Within r2SCAN ΔSCF on r2SCAN+rVV10 geometries, a surface Ga atom (bonded to 4 O, and to Cl of the adsorbate; 1.9 Å below the adsorbate-free surface's top heavy atom) beside intact adsorbed BCl3 on bare amorphous InGaZnO4 (coverage 0.86 per nm²) (remark: its lab check passed, but had no case like this; one small patch, and a learned potential made the glass; partly dissociated, with a bond stretched by over 18%; its calibration, in a metal, may not carry over; at best metastable, as a reacted form is lower) is found to have a core-level Ga 2p3/2 binding energy (from the vacuum level of the adsorbate-free surface, calibrated to one measured line) of 1123.63 eV.